m-ZrO2, Os_Zr center, charge +2, spin 1, about C1 symmetry, nucleus: O with 1 Os at 2.09 Å, 3 Zr at 2.23 to 2.34 Å and 2 O at 2.38 to 2.39 Å, 2.09 Å from the atom with the most spin
functional: DD-PBE0 on HSE06 geometries
isotropic ¹⁷O hyperfine constant A_iso: 0.83 MHz
uniaxial hyperfine constant b of the oxygen-17 nucleus (A∥ = a + 2b): 3.36 MHz
CQ(¹⁷O): -6.39 MHz
Voronoi atomic spin population ρ: 0.005 electrons

theta-Al2O3, (Ga_Al + Hf_Al) complex, charge 0, spin 1/2, on the Al site with 4 O at a mean 1.77 Å and the Al site with 6 O at a mean 1.93 Å, about C1 symmetry, nucleus: O with 2 Al at 1.76 to 1.80 Å and 1 Ga at 1.87 Å, 3.24 Å from the atom with the most spin
functional: HSE06
remark: this charge is never the stable one
isotropic ¹⁷O hyperfine constant A_iso: -145 MHz
uniaxial hyperfine constant b of the oxygen-17 nucleus (A∥ = a + 2b): -15.9 MHz
CQ(¹⁷O): 4.27 MHz
η_EFG: 0.45
Voronoi atomic spin population ρ: 0.113 electrons
s-projected spin magnetization within the atom's PAW sphere: 0.016 electrons

monoclinic HfO2 (P21/c), Nb on Hf's site next to Sn on Hf's site, charge 0, spin 1/2, about C1 symmetry, nucleus: O with 3 Hf at 2.14 to 2.25 Å and 1 Sn at 2.21 Å, 4.0 Å from the atom with the most spin
functional: HSE06
isotropic ¹⁷O hyperfine constant A_iso: -4.91 MHz
uniaxial hyperfine constant b of the oxygen-17 nucleus (A∥ = a + 2b): -0.74 MHz
CQ(¹⁷O): -2.06 MHz
η_EFG: 0.25
Voronoi atomic spin population ρ: 0.005 electrons
s-projected spin magnetization within the atom's PAW sphere: 0.001 electrons

tetragonal HfSiO4 (I4_1/amd), Cu_Hf center, charge +1, spin 2, about C1 symmetry, nucleus: O with 1 Si at 1.64 Å, 1 Cu at 1.93 Å and 1 Hf at 2.16 Å, 1.93 Å from the atom with the most spin
functional: r2SCAN on HSE06 geometries
remark: a lower, rearranged state exists; in a test radical the isotropic part was over 25% off the all-electron value
isotropic ¹⁷O hyperfine constant A_iso: -16.7 MHz
uniaxial hyperfine constant b of the oxygen-17 nucleus (A∥ = a + 2b): -12.4 MHz

cubic Y2O3, Sc_Y center, charge +1, spin 1/2, on the Y site with 6 O at a mean 2.28 Å, about C1 symmetry, nucleus: O with 1 Sc at 2.29 Å and 3 Y at 2.34 to 2.64 Å, with the most spin
functional: HSE06
isotropic ¹⁷O hyperfine constant A_iso: -39.2 MHz
uniaxial hyperfine constant b of the oxygen-17 nucleus (A∥ = a + 2b): -115 MHz
CQ(¹⁷O): -14.7 MHz
η_EFG: 0.08
Voronoi atomic spin population ρ: 0.792 electrons
s-projected spin magnetization within the atom's PAW sphere: 0.011 electrons

α-quartz SiO2 (P3_221), (Ga_Si + K_i) complex, charge +1, spin 1/2, about C1 symmetry, nucleus: O with 1 Si at 1.69 Å and 1 Ga at 1.93 Å, with the most spin
functional: r2SCAN on HSE06 geometries
remark: HSE06, which gave the structure, may spread the hole too far; in a test radical the isotropic part was over 25% off the all-electron value
isotropic ¹⁷O hyperfine constant A_iso: -76.0 MHz
uniaxial hyperfine constant b of the oxygen-17 nucleus (A∥ = a + 2b): -96.1 MHz

β-Ga2O3 (C2/m), Fe on Ga's site next to Li on Ga's site, charge 0, spin 5/2, on the Ga site with 4 O at a mean 1.84 Å and the Ga site with 6 O at a mean 2.00 Å, about C1 symmetry, nucleus: O with 2 Ga at 1.85 to 1.97 Å and 1 Fe at 1.93 Å, 1.93 Å from the atom with the most spin
functional: DD-PBE0 on HSE06 geometries
isotropic ¹⁷O hyperfine constant A_iso: -10.4 MHz
uniaxial hyperfine constant b of the oxygen-17 nucleus (A∥ = a + 2b): -1.08 MHz
CQ(¹⁷O): 5.51 MHz
Voronoi atomic spin population ρ: 0.072 electrons